DFT results

We ran GGA-PBE on LuYSc2O6 (space group P4/mmm) and found that its volume is 12.8 Å³ per atom.